DFT results

- amorphous SiO2, one HCl molecule, at one cell's bottleneck, in a ring of 7 Si and 7 O atoms, centred 2.22 Å from the nearest atom of the undisturbed glass, closest contact H to O 2.04 Å: transition-state theory on r2SCAN+rVV10 (remark: not checked against measurements; a learned potential made the glass; uncertain by an order of magnitude or more; a real film may be far more permeable) base-10 logarithm of the gas permeability of that cell in mol/(m·s·Pa) at 200 °C in the dilute limit -30.4, base-10 logarithm of the gas permeability of that cell in mol/(m·s·Pa) at 400 °C in the dilute limit -25.9, base-10 logarithm of the gas permeability of that cell in mol/(m·s·Pa) at 900 °C in the dilute limit -21.3
- porous organosilica glass (SiCOH) with Me/Si = 2/3 (simulation cell: Si27C18O45H54), one Ar atom: transition-state theory on PBE0-D3(BJ) on r2SCAN+rVV10 geometries (remark: not checked against measurements; the glass is a bond-switching model; may be far too high, as there is hardly a barrier; uncertain by an order of magnitude or more; a real film may be far more permeable; in some cells the top is approximate, as no saddle converged) decadic logarithm of the gas permeability coefficient in mol/(m s Pa), low-concentration limit, 25 °C, median of 5 model cells -11.1, decadic logarithm of the gas permeability coefficient in mol/(m s Pa), low-concentration limit, 200 °C, median of 5 model cells -11.6, decadic logarithm of the gas permeability coefficient in mol/(m s Pa), low-concentration limit, 400 °C, median of 5 model cells -11.9